[LAK] rock-salt IRb: TO(Γ) frequency = 82.3 cm-1 [measured: zone-centre TO phonon 2.31 THz (NaCl type, infrared absorption)]
[revPBE+D3] ClHg (space group I4/mmm, no. 139) (remark: the highest polar mode's): TO(Γ) frequency = 217 cm-1
[B3LYP] 1T-PtS2 (space group P-3m1, no. 164) (remark: it relaxed far from the starting structure; the highest polar mode's): TO(Γ) frequency = 332 cm-1
[HSEsol] chalcopyrite AgGaS2 (space group I-42d) (remark: the highest polar mode's): TO(Γ) frequency = 372 cm-1